Computed values

Compound; Symmetry; System; Theory; Result; experimental value
Ba₂LaGaS₅; Pnma, orthorhombic; -; DFT (r2SCAN); "mass density 4.53 g cm⁻³; cohesive energy (E_coh) 4.94 eV atom⁻¹"; -
ZrN; P63/mmc; -; DFT (r2SCAN); "mass density 7.25 g cm⁻³; energy relative to the most stable decomposition products 59 meV atom⁻¹; cohesive energy (E_coh) 7.13 eV atom⁻¹; DOS at E_F 0.25 per eV per atom"; "ZrN (cubic, Fm-3m): cohesive energy = 7.51 eV per atom (atomization energy from thermochemical data at 298 K); ZrN (phase not stated): density = 7.09 g/cm³ (cubic)"
Sn₂O₄Se; Cm, monoclinic; -; r2SCAN+rVV10; "mass density 6.19 g cm⁻³; energy relative to the most stable decomposition products 67 meV atom⁻¹; cohesive energy (E_coh) 4.61 eV atom⁻¹; DOS at E_F 0.06 per eV per atom"; -
Cu₂CrO₅; C2/c, monoclinic; -; r2SCAN+U; "mass density 4.68 g cm⁻³; energy relative to the most stable decomposition products 46 meV atom⁻¹"; -
Ni₃Sc₂O₆; C2/m, monoclinic; -; r2SCAN+U; mass density 5.17 g cm⁻³; -
Ag₂AlO(BO₃); P2₁/c, monoclinic; -; DFT (r2SCAN); "mass density 5.11 g cm⁻³; energy relative to the most stable decomposition products 78 meV atom⁻¹; cohesive energy (E_coh) 5.22 eV atom⁻¹"; -
Au₅BO₄; P1, triclinic; -; DFT (r2SCAN); "mass density 12.09 g cm⁻³; energy relative to the most stable decomposition products 69 meV atom⁻¹; cohesive energy (E_coh) 4.09 eV atom⁻¹; DOS at E_F 0.12 per eV per atom"; -
Fe₃Co₃Zn₂; R-3m, rhombohedral; -; DFT (r2SCAN); "mass density 8.33 g cm⁻³; cohesive energy (E_coh) 3.96 eV atom⁻¹; DOS at E_F 0.542 per eV per atom"; -
PtWCl₆; P-1, triclinic; -; r2SCAN+rVV10; "mass density 4.84 g cm⁻³; energy relative to the most stable decomposition products 100 meV atom⁻¹; cohesive energy (E_coh) 3.68 eV atom⁻¹"; -
Sc₃Sn₄B; P2/c, monoclinic; -; DFT (r2SCAN); "mass density 6.11 g cm⁻³; energy relative to the most stable decomposition products 62 meV atom⁻¹; cohesive energy (E_coh) 4.46 eV atom⁻¹; DOS at E_F 0.47 per eV per atom"; -
Cu₂Se₃; Cmc2₁, orthorhombic; -; r2SCAN+rVV10; "mass density 6.09 g cm⁻³; energy relative to the most stable decomposition products 18 meV atom⁻¹; cohesive energy (E_coh) 3.42 eV atom⁻¹; DOS at E_F 0.50 per eV per atom"; -
BaRh2SiS6; P-1; -; DFT (r2SCAN); "mass density 4.23 g cm⁻³; energy relative to the most stable decomposition products 29 meV atom⁻¹; cohesive energy (E_coh) 4.60 eV atom⁻¹"; -
CuInXeBr₄; I-4, tetragonal; -; r2SCAN+rVV10; "mass density 4.38 g cm⁻³; energy relative to the most stable decomposition products 80 meV atom⁻¹; cohesive energy (E_coh) 2.44 eV atom⁻¹"; -
MgNiZrO₄; P2/c, monoclinic; -; r2SCAN+U; "mass density 5.26 g cm⁻³; energy relative to the most stable decomposition products 45 meV atom⁻¹"; -
La₂NbAg; P2/c, monoclinic; -; DFT (r2SCAN); "mass density 6.98 g cm⁻³; energy relative to the most stable decomposition products 80 meV atom⁻¹; cohesive energy (E_coh) 4.35 eV atom⁻¹; DOS at E_F 1.00 per eV per atom"; -
RuIrSe₄; Pmn2₁, orthorhombic; -; r2SCAN+rVV10; "mass density 8.89 g cm⁻³; energy relative to the most stable decomposition products 26 meV atom⁻¹; cohesive energy (E_coh) 4.64 eV atom⁻¹; DOS at E_F 0.14 per eV per atom"; -
W2FePd; P-1; -; DFT (r2SCAN); "mass density 14.82 g cm⁻³; energy relative to the most stable decomposition products 28 meV atom⁻¹; cohesive energy (E_coh) 6.21 eV atom⁻¹; DOS at E_F 0.47 per eV per atom"; -
MnMoO4; I41md; -; DFT (r2SCAN); "mass density 5.55 g cm⁻³; energy relative to the most stable decomposition products 94 meV atom⁻¹; cohesive energy (E_coh) 5.44 eV atom⁻¹; DOS at E_F 0.22 per eV per atom"; MnMoO4 (α, C2/m): density = 4.05 g/cm³ (297 K, pycnometry)
Zr₂(CN₂)N₂; Immm, orthorhombic; spin polarisation off; r2SCAN+rVV10; "mass density 3.95 g cm⁻³; cohesive energy (E_coh) 6.84 eV atom⁻¹"; -
Sc₂AsP; R-3m, rhombohedral; -; DFT (r2SCAN); "mass density 4.14 g cm⁻³; energy relative to the most stable decomposition products 3 meV atom⁻¹; cohesive energy (E_coh) 5.22 eV atom⁻¹; DOS at E_F 0.11 per eV per atom"; -
Cu₅In₃; Pm, monoclinic; -; DFT (r2SCAN); "mass density 8.75 g cm⁻³; cohesive energy (E_coh) 3.30 eV atom⁻¹; DOS at E_F 0.261 per eV per atom"; -
V3O4; I4132; -; DFT (r2SCAN); "mass density 4.99 g cm⁻³; energy relative to the most stable decomposition products 48 meV atom⁻¹; cohesive energy (E_coh) 6.13 eV atom⁻¹"; -
LaBiO₂; P2₁/m, monoclinic; -; r2SCAN+rVV10; "mass density 7.23 g cm⁻³; energy relative to the most stable decomposition products 91 meV atom⁻¹; cohesive energy (E_coh) 5.66 eV atom⁻¹"; -
B; R-3m, rhombohedral; -; DFT (r2SCAN); "mass density 2.46 g cm⁻³; cohesive energy (E_coh) 6.01 eV atom⁻¹; DOS at E_F 0.112 per eV per atom"; "B (phase not stated): cohesive energy = 561 kJ/mol (atomization enthalpy at 298 K); B (β, R-3m): density = 2.34 g/cm³ (single crystal, 293 K)"
WMn4B2; Cmmm; -; DFT (r2SCAN); "mass density 9.46 g cm⁻³; energy relative to the most stable decomposition products 134 meV atom⁻¹; cohesive energy (E_coh) 4.91 eV atom⁻¹; DOS at E_F 0.44 per eV per atom"; -
Co₇PtB; F-43m, cubic; -; DFT (r2SCAN); "mass density 10.51 g cm⁻³; energy relative to the most stable decomposition products 174 meV atom⁻¹; cohesive energy (E_coh) 4.94 eV atom⁻¹; DOS at E_F 0.61 per eV per atom"; -
BeW2CN2; R3m; -; DFT (r2SCAN); "mass density 12.30 g cm⁻³; cohesive energy (E_coh) 6.70 eV atom⁻¹"; -
NiCoRuO4; Imma; -; r2SCAN+U; "mass density 6.19 g cm⁻³; energy relative to the most stable decomposition products 7 meV atom⁻¹"; -
Pd2VO6; P42/mnm; -; DFT (r2SCAN); "mass density 6.42 g cm⁻³; energy relative to the most stable decomposition products 48 meV atom⁻¹; cohesive energy (E_coh) 4.53 eV atom⁻¹"; -
hexagonal close-packed Re; -; -; DFT (r2SCAN); "mass density 21.04 g cm⁻³; cohesive energy (E_coh) 7.54 eV atom⁻¹; DOS at E_F 0.713 per eV per atom"; density = 21.04 g/cm³ (hexagonal, 293 K), cohesive energy = 187 kcal/mol, or 8.11 eV per atom (hcp, heat of sublimation)
MgCuZn3; R3m; -; DFT (r2SCAN); "mass density 6.45 g cm⁻³; cohesive energy (E_coh) 2.12 eV atom⁻¹; DOS at E_F 0.261 per eV per atom"; -
Cr2RuSb6; Pbca; -; r2SCAN+rVV10; "mass density 7.49 g cm⁻³; energy relative to the most stable decomposition products 164 meV atom⁻¹; cohesive energy (E_coh) 3.44 eV atom⁻¹; DOS at E_F 0.24 per eV per atom"; -